Calculated properties

With HSE06 hybrid DFT, we obtain for trigonal Bi<sub>2</sub>SnO<sub>6</sub> [P-31c] a theoretical bandgap energy of 2.0 eV.